Within rev-vdW-DF2, SnPt3S8 (C2/m) (-1.2% biaxial strain in the (100) plane) is found to have a hole effective mass m_h* harmonically averaged over directions of 0.949 m₀, an energy relative to the unstrained structure of 3.213 meV atom⁻¹ and an avg. in-plane stress (+ = tension) of -2.190 GPa. KAg2TlSe2 (P-3m1) was studied in r²SCAN, where its hole effective mass m_h* harmonically averaged over directions equals 0.527 m₀, its Voigt–Reuss–Hill shear modulus equals 16.60 GPa, its isotropic Young's modulus in the Voigt–Reuss–Hill (VRH) scheme equals 42.95 GPa, its elastic tensor component C11 equals 79.71 GPa and its elastic tensor component C12 equals 42.19 GPa. Within r2SCAN-L, Sr3Ga3Ge2TaO14 (P321) (remark: doubtful) is found to have a hole effective mass m_h* harmonically averaged over directions of 3.442 m₀. C6H16O4P2 (P-1) was studied in rVV10 (remark: doubtful), where its hole effective mass m_h* harmonically averaged over directions equals 1.617 m₀. Within r²SCAN, CsYHgSe3 (Cmcm) is found to have a hole effective mass m_h* harmonically averaged over directions of 0.492 m₀. Li2CdSiSe3Te (Cm) was studied in GGA-PBEsol (remark: doubtful), where its hole effective mass m_h* harmonically averaged over directions equals 0.914 m₀. Mg4CdZnS6 (P2/m) (at 4 GPa) was studied in optB88-vdW, where its hole effective mass m_h* harmonically averaged over directions equals 0.784 m₀. Within r²SCAN, Cu2SO3 (P21/c) (+0.8% biaxial strain in the (010) plane) (remark: doubtful) is found to have a hole effective mass m_h* harmonically averaged over directions of 4.345 m₀. Within GGA-PBEsol, Cs2SnClBr5 (I4mm) (remark: doubtful) is found to have a hole effective mass m_h* harmonically averaged over directions of 1.089 m₀. Li2Ga2SiS6 (Cc) was studied in SOGGA, where its hole effective mass m_h* harmonically averaged over directions equals 0.926 m₀. Within HLE17, BaS (Pm-3m) (at 3 GPa) is found to have a hole effective mass m_h* harmonically averaged over directions of 0.564 m₀. Within PBEsol+D3, InGaS3 (Cmc21) (-2.4% biaxial strain in the (010) plane) (remark: doubtful) is found to have a hole effective mass m_h* harmonically averaged over directions of 0.814 m₀.